First-principles data

GFN1-xTB (tight binding) gives Sn₃SiGe₄ (Amm2, orthorhombic) (-0.8% uniaxial strain parallel to [001]) a strain energy of 0.183 meV atom⁻¹ and a longitudinal stress in uniaxial tension (+) or compression (−) of -0.304 GPa.

DFT (PBE) gives rock-salt ScN (Fm3̄m, cubic) ((001) plane strained biaxially by +2.4%) a strain energy of 15.75 meV atom⁻¹ and an average of the two in-plane principal stresses (tension taken as positive) of 9.101 GPa.

MACE-MPA-0 (machine-learned potential) gives Sr2ZnWO6 (P21/c) (+2% biaxial strain in the (001) plane) a strain energy of 4.582 meV atom⁻¹ and an average of the two in-plane principal stresses (tension taken as positive) of 2.671 GPa.

optB88-vdW gives W₂MoSi₆ (C222, orthorhombic) (-1.5% strain along the [001] axis, no transverse cell relaxation) a strain energy of 3.908 meV atom⁻¹ and a longitudinal stress in uniaxial tension (+) or compression (−) of -6.206 GPa.

DFT (PBEsol) predicts that a sheet of GeSe (-1% uniaxial strain in its plane, at right angles to a shortest lattice vector) has a strain energy of 0.418 meV atom⁻¹ and a 2D uniaxial stress σ (positive in tension) of -0.264 N/m.

DFT (PBEsol) gives kotoite-type Mg₃B₂O₆ ((010) plane strained biaxially by +1.5%, remaining dimensions unchanged) a strain energy of 3.997 meV atom⁻¹ and an average of the two in-plane principal stresses (tension taken as positive) of 4.989 GPa.

DFT (PBEsol) predicts that ScGaO₃ (P6₃/mmc, hexagonal) (-1% uniaxial strain parallel to [0001]) has a strain energy of 0.692 meV atom⁻¹ and a longitudinal stress in uniaxial tension (+) or compression (−) of -1.857 GPa.

PET-OMAD-S (machine-learned potential) predicts that InGa₄N₅ (R3m, rhombohedral) ([112̄0]–[11̄00] shear strain: +3%) has a strain energy of 3.278 meV atom⁻¹ and a shear component of the stress tensor of 2.865 GPa.

DFT (PBEsol) predicts that Mo₆SnS₈ (R3̄, rhombohedral) (-1.6% uniaxial strain parallel to [0001]) has a strain energy of 2.740 meV atom⁻¹ and a longitudinal stress in uniaxial tension (+) or compression (−) of -2.945 GPa.

PET-MAD-S 1.6+D3(BJ) (machine-learned potential) gives an ultrathin sheet of Bi₃SbTe₆ (+0.5% uniaxial strain along the shortest lattice vector) a strain energy of 0.119 meV atom⁻¹ and a 2D uniaxial stress σ (positive in tension) of 0.222 N/m.

DFT (PBEsol) predicts that Sn₂GeSe₃ (P3̄m1, trigonal) ((101̄0) plane strained biaxially by -1.5%) has a strain energy of 3.695 meV atom⁻¹ and an average of the two in-plane principal stresses (tension taken as positive) of -1.562 GPa.

SevenNet-0 (machine-learned potential) gives an ultrathin sheet of HfSnSe₄ (-1% uniaxial strain along the shortest lattice vector) a strain energy of 0.540 meV atom⁻¹ and a 2D uniaxial stress σ (positive in tension) of -0.412 N/m.